First-principles data

Calculations on a neutral Ge-on-Si antisite (site 3 of 3) in NbTi3Si3Ge (Pm) (32-atom cell) with DFT (r2SCAN) yield an electronic density of states near the Fermi level (within about 0.4 eV) of 0.522 states/eV per atom.
With DFT-LDA, we obtain for a cadmium substitutional on gallium in ordered GaSb₀.₇₅P₀.₂₅ (P4̄3m) (1/16 substitution) an electronic density of states near the Fermi level (within about 0.4 eV) of 0.198 states/eV per atom.
With DFT (PBEsol), we obtain for an iron substitutional on manganese in MnS (Fm3̄m) (1/16 substitution) (remark: not the ground state) an electronic density of states near the Fermi level (within about 0.4 eV) of 0.654 states/eV per atom, a degree of spin polarisation around EF of -23.43 %, a cell spin magnetic moment of 65.93 μB and a maximum site-projected spin moment of 3.775 μB.
Calculations on an oxygen substitutional on nitrogen (next to 3 Mo and 3 Ta) in TaWMoN₃ (P3m1) (1/12 substitution) with DFT (PBEsol) yield an electronic density of states near the Fermi level (within about 0.4 eV) of 0.310 states/eV per atom.
With DFT (PBEsol), we obtain for ThCoAu (P6₃/mmc) an electronic density of states near the Fermi level (within about 0.4 eV) of 1.104 states/eV per atom, a degree of spin polarisation around EF of -23.60 % and a maximum site-projected spin moment of 0.914 μB.
Calculations on Nb substituting for W in WVS4 (P-6m2) (1 in 4) with PBE+D3(BJ) yield an electronic density of states near the Fermi level (within about 0.4 eV) of 0.404 states/eV per atom, a degree of spin polarisation around EF of -18.60 %, a cell spin magnetic moment of 3.193 μB and a maximum site-projected spin moment of 0.672 μB.
With revTPSS, we obtain for Ni8GeSi3 (Pm) an electronic density of states near the Fermi level (within about 0.4 eV) of 0.431 states/eV per atom.
Calculations on In₃AlGa₂As₃Sb₃ (P31m) with DFT (PBE) yield an electronic density of states near the Fermi level (within about 0.4 eV) of 0.112 states/eV per atom.
Calculations on an arsenic substitutional on carbon in CSi₃ (P4̄m2) (12.5% As doping) with GFN1-xTB (tight binding) yield an electronic density of states near the Fermi level (within about 0.4 eV) of 0.097 states/eV per atom.
Calculations on a neutral carbon monovacancy in HfZr₃CN₃ (Amm2) (periodic cell with 32 atoms) with DFT (PBE) yield an electronic density of states near the Fermi level (within about 0.4 eV) of 0.297 states/eV per atom.
With DFT (r2SCAN), we obtain for B2 CoFe (Pm-3m) (remark: doubtful) an electronic density of states near the Fermi level (within about 0.4 eV) of 0.352 states/eV per atom and a degree of spin polarisation around EF of -22.80 %.
Calculations on Pt5HgP (P4/mmm) with DFT (PBEsol) yield an electronic density of states near the Fermi level (within about 0.4 eV) of 0.477 states/eV per atom.